Computed values

[DFT (PBEsol)] GaN(10-10), with one F on each top Ga and one H on each top N, band of the antisymmetric Ga-N stretch of NH bonded to three Ga (mixed with the skeletal bend at NH bonded to three Ga; skeletal bend at Ga bonded to F and three N; 11 modes per cell), 1.0 nm² cell: mean bond length ⟨r⟩ of the stretching bonds = 1.942 Å